Calculated properties

* H-transfer step from adsorbed C2H6 to the Ru(0001) surface, C2H6* → C2H5* + H*: harmonic transition-state theory on rev-vdW-DF2 (remark: this method missed its lab check on barriers) log10 of the forward rate constant in s⁻¹ at 200 °C 7.2, log10 of the forward rate constant in s⁻¹ at 300 °C 8.1, log10 of the forward rate constant in s⁻¹ at 400 °C 8.7, base-10 logarithm of the per-site reverse rate constant in s⁻¹ at 300 °C and unit coverages 5.8, log10 of the reaction probability per gas-surface collision at 300 °C -3.9